First-principles data

PBEsol run on Al7CoTa2Ti2 (space group Imm2, no. 44), neutral H at an interstitial site, 24 atoms/cell finished: mean density of states in a window of roughly ±0.4 eV centred on EF = 0.562 states/eV per atom, spin polarization around the Fermi energy = -1.07 %, total magnetic moment per cell = 0.622 Bohr magnetons, largest single-site spin moment (m_max) = 0.315 Bohr magnetons
LDA run on Ni8PtCoMn2 (space group P2/m, no. 10), Al replacing Ni (site 2 of 5), 12.5% Al doping finished: mean density of states in a window of roughly ±0.4 eV centred on EF = 1.305 states/eV per atom, spin polarization around the Fermi energy = -5.04 %, total magnetic moment per cell = 10.23 Bohr magnetons, largest single-site spin moment (m_max) = 3.086 Bohr magnetons
HSE12s run on RuBr3 (ruthenium(III) bromide) (space group P63/mcm, no. 193), neutral Cu at an interstitial site, 24 atoms/cell finished: mean density of states in a window of roughly ±0.4 eV centred on EF = 0.159 states/eV per atom
PBEsol+D3(BJ) run on Cu2SiTe3 (space group Cm, no. 8) finished: mean density of states in a window of roughly ±0.4 eV centred on EF = 0.187 states/eV per atom
r2SCAN run on InFe7N2 (space group Fm-3m, no. 225), P replacing N, on 1 of 8 sublattice sites finished: mean density of states in a window of roughly ±0.4 eV centred on EF = 0.690 states/eV per atom, spin polarization around the Fermi energy = -60.32 %, total magnetic moment per cell = 70.93 Bohr magnetons, largest single-site spin moment (m_max) = 3.198 Bohr magnetons
BEEF-vdW run on Al3Sc2SiGe (space group Cm, no. 8) finished: mean density of states in a window of roughly ±0.4 eV centred on EF = 0.316 states/eV per atom, mixing energy relative to Sc2Al3Ge2 and Sc2Al3Si2 in the C2/m structure = 5.406 meV/atom
LDA run on In3Se2S2 (space group R3m, no. 160), neutral vacancy on the S sublattice (site 1 of 2), 28 atoms/cell finished: mean density of states in a window of roughly ±0.4 eV centred on EF = 0.229 states/eV per atom
r2SCAN run on AlPt2Mg (space group I4/mmm, no. 139), In replacing Mg, on 1 of 8 sublattice sites finished: mean density of states in a window of roughly ±0.4 eV centred on EF = 0.311 states/eV per atom
TM run on GaNi2Sc (space group Fm-3m, no. 225) finished: mean density of states in a window of roughly ±0.4 eV centred on EF = 0.662 states/eV per atom
r2SCAN run on ZnZrSc4 (space group P4/mmm, no. 123), Au replacing Zn, on 1 of 4 sublattice sites finished: mean density of states in a window of roughly ±0.4 eV centred on EF = 1.237 states/eV per atom
HSE06 run on AgPd3 (space group Cmmm, no. 65), Cd replacing Pd (next to 4 Ag and 8 Pd), on 1 of 27 sublattice sites finished: mean density of states in a window of roughly ±0.4 eV centred on EF = 0.662 states/eV per atom
r²SCAN+SOC run on Nb5Si4 (space group P63/mcm, no. 193), neutral vacancy on the Nb sublattice (7-fold site), 36 atoms/cell finished: mean density of states in a window of roughly ±0.4 eV centred on EF = 0.477 states/eV per atom
HSE06 run on MAX-phase GaTi2N, Ag replacing Ti, on 1 of 16 sublattice sites finished: mean density of states in a window of roughly ±0.4 eV centred on EF = 0.283 states/eV per atom
vdW-DF-C09 run on Sc4SbTe3 (space group Cmmm, no. 65), Bi replacing Sb, on 1 of 4 sublattice sites finished: mean density of states in a window of roughly ±0.4 eV centred on EF = 0.706 states/eV per atom
HSE06 run on Pd6BaGe4 (space group P-6m2, no. 187), In replacing Ge (9-fold site), on 1 of 12 sublattice sites finished: mean density of states in a window of roughly ±0.4 eV centred on EF = 0.323 states/eV per atom
HSE06 run on IrPdSi (space group F-43m) finished: mean density of states in a window of roughly ±0.4 eV centred on EF = 0.303 states/eV per atom
PBEsol run on AuNb3 (space group Pm-3n, no. 223), Sb replacing Nb, 4.17% Sb doping finished: mean density of states in a window of roughly ±0.4 eV centred on EF = 1.069 states/eV per atom
HISS run on ordered ZrCuSiAs0.5P0.5 (space group P4mm, no. 99) finished: mean density of states in a window of roughly ±0.4 eV centred on EF = 0.130 states/eV per atom
r²SCAN+rVV10 run on NiV3 (space group Pm-3n, no. 223), Bi replacing Ni, on 1 of 8 sublattice sites finished: mean density of states in a window of roughly ±0.4 eV centred on EF = 1.233 states/eV per atom
PBEsol run on Cu2Ca3 (space group P4/mbm, no. 127) finished: mean density of states in a window of roughly ±0.4 eV centred on EF = 0.668 states/eV per atom
r2SCAN run on Hf2NbWC4 (space group P-1), Mo substituting for Nb, 1 in 4 finished: mean density of states in a window of roughly ±0.4 eV centred on EF = 0.283 states/eV per atom
PBEsol run on SnMnAgSe4 (space group Imma, no. 74), Cu replacing Ag, on 1 of 4 sublattice sites finished: mean density of states in a window of roughly ±0.4 eV centred on EF = 0.389 states/eV per atom, spin polarization around the Fermi energy = -10.48 %, total magnetic moment per cell = 10.78 Bohr magnetons, largest single-site spin moment (m_max) = 2.988 Bohr magnetons
WC run on Cu6MnO8 (space group I4/mmm) finished: mean density of states in a window of roughly ±0.4 eV centred on EF = 0.412 states/eV per atom, spin polarization around the Fermi energy = 13.38 %, largest single-site spin moment (m_max) = 3.625 Bohr magnetons
LDA run on Ge2BiGaTe5 (space group R3m, no. 160), Al replacing Ge (site 1 of 2), 25% Al doping finished: mean density of states in a window of roughly ±0.4 eV centred on EF = 0.343 states/eV per atom